Calculated properties

At the DFT-HSE06 level, V_O+N near the a-Al2O3/ZnO(11-20) interface (a-Al2O3 side of interface 1, d = 0.5 Å) (remark: one site in one model; includes a wider rearrangement of the stack; this method missed its lab check) shows a (+1/0) charge transition level above the VBM of ZnO of 1.87 eV.